First-principles data

1. NbCu₂ (100) (I4/mmm), 5.4 Å film: HSE06 theoretical band gap 0.0 eV
2. PdNiF₆ (101̄0) (R3̄), 4.3 Å film: HSE12 (remark: doubtful: the run may have ended in a false, metastable or unconverged electronic or spin state) theoretical band gap 0.0 eV